| formula | symmetry | system | functional | mean electron effective mass [m_e] |
|---|---|---|---|---|
| Cd4 Se1 Te3 | No. 25 | (100) plane strained biaxially by -4.5%, remaining dimensions unchanged | DFT-r2SCAN | 0.10 |
| GeSiO4 | C2/m | at 3 GPa | DFT-PBEsol | 0.37 |